Simulation summary

crystal, system, theory, remark, result
reaction MoH2Cp2* + H* → MoH2(Cp)* + CpH* on Mo(321) precovered with 10.8 H per nm², supercell area of 1.67 nm², RPBE//rev-vdW-DF2, "an adsorbate's ring lies on the surface, and has nearly left its metal; a lower path, on which other bonds change too, may exist; only an estimate, as no saddle converged", activation barrier from reactants adsorbed at infinite separation 1.66 eV
reaction BH₃* + Cl* → BH₂* + HCl* on Rh(211) precovered with 5.6 Cl per nm², supercell area of 1.07 nm², rev-vdW-DF2, "this method missed its lab check on clean surfaces' barriers; the layer rearranges into a higher form than its reference, and a lower one may exist", "activation barrier from reactants adsorbed at infinite separation 0.74 eV; E_a,rev (from separately adsorbed products) 0.60 eV"
the reaction Ru(CH2CHCHCH2)(PhEt)* + O* → Ru(PhEt)* + CH2CHCHCH2O* on Ru(10-15) precovered with 5.9 O per nm², "1.69 nm² cell, PhEt: ethylbenzene", r2SCAN+rVV10//rev-vdW-DF2, "the same calculation in rev-vdW-DF2 missed its lab check on clean surfaces' barriers; the layer rearranges into a higher form than its reference, and a lower one may exist; the search may have missed a lower arrangement of the layer; only an estimate, as no saddle converged", activation barrier from reactants adsorbed at infinite separation 0.53 eV
NH₃* + F* → NH₂* + HF* on Al-terminated D0₂₃-ZrAl₃(110), -, optB88-vdW//rev-vdW-DF2, the same calculation in rev-vdW-DF2 missed its lab check; a lower minimum lies just before the saddle, activation barrier from reactants adsorbed at infinite separation 1.63 eV
the reaction IrCp(CO)2* + O* → Ir(CO)2* + cyclo[CH(O)CHCHCHCH]* on Ir(111) precovered with 5.0 O per nm², 1.61 nm² cell, optB88-vdW//rev-vdW-DF2, "the same calculation in rev-vdW-DF2 missed its lab check on clean surfaces' barriers; an adsorbate's ring lies on the surface, and has nearly left its metal; the barrier may be too low, as DFT didn't follow the whole path; DFT didn't follow the whole path", activation barrier from reactants adsorbed at infinite separation 1.22 eV